Simulation summary

## SnReS₄ (space group P3m1)
TPSS results
D(E) averaged from about 0.2 eV below to about 0.2 eV above EF: 0.402 states/eV per atom
spin polarization P close to the Fermi level: 77.90 %
maximum spin magnetic moment on a single atom: 0.798 Bohr magnetons

## GaAl₂Br₉ (space group P3̄m1)
GGA-PBE results
enthalpy of formation: -0.7 eV/atom

## Mg₂As₂O₇ (space group C2/m), keeping the Cd₂As₂O₇ lattice
GGA-PBEsol results
mean NN distance: 1.814 Å
mean distance between the magnesium site and the 6 closest atoms: 2.258 Å

## palmierite-type Sr₃P₂O₈, ε_biax = +1.6% in the (0001) plane, all other strains zero
LDA results
directionally averaged hole effective mass (harmonic mean): 1.922 m0
E_strain: 3.955 meV/atom
average in-plane stress (σxx + σyy)/2 (tensile > 0): 3.576 GPa